We ran HSE06 on r2SCAN+rVV10 geometries on charge-compensated Y/Ti co-doped polar orthorhombic HfO₂ (Pca2_1) with Y on 12.5% and Ti on 6.25% of cation sites and vacancies on 3.12% of O sites (stress-free, one quasi-random Hf26Y4Ti2O62 cell, uniform polarization reversal through the tetragonal structure) (remark: not checked against measurements; the polar phase is strongly distorted; the tetragonal structure is distorted; the reversed state isn't stable) and found that its barrier to reach the tetragonal phase is 37.5 meV per formula unit. When Ga/P co-substituted Pca2₁ Hf₀.₅Zr₀.₅O₂ (Ga on 6.25% of cation sites, P on 6.25% of cation sites) (stress-free, one quasi-random Hf14Zr14Ga2P2O64 cell, uniform polarization reversal through the tetragonal structure) is calculated with r2SCAN+rVV10 (remark: not checked against measurements; the tetragonal structure is distorted; the reversed state isn't stable), the barrier to reach the tetragonal phase is 38.5 meV per formula unit. When polar orthorhombic (Pca21) Hf0.5Zr0.5O2 with Tm on 12.5% of the cation sites and compensating vacancies on 3.12% of the O sites (stress-free, one quasi-random Hf14Zr14Tm4O62 cell, uniform polarization reversal through the tetragonal structure) is calculated with r2SCAN+rVV10 (remark: not checked against measurements; the reversed state isn't stable), the barrier to reach the tetragonal phase is 19.6 meV per formula unit. We ran HSE06 on r2SCAN+rVV10 geometries on polar orthorhombic (Pca21) Hf0.5Zr0.5O2 with Ho on 18.8% of the cation sites and compensating vacancies on 4.69% of the O sites (stress-free, one quasi-random Hf13Zr13Ho6O61 cell, uniform polarization reversal through the tetragonal structure) (remark: not checked against measurements; the polar phase is strongly distorted; a more distorted form of the stress-free polar phase is lower; the tetragonal structure is distorted; the reversed state isn't stable) and found that its barrier to reach the tetragonal phase is 6.2 meV per formula unit.